DFT results

Task: estimate the PET-OMat-S (machine-learned potential) result for Mg2Zn2S3Se (P3m1) (remark: without LO-TO splitting).
Answer: highest zone-center phonon 374 cm-1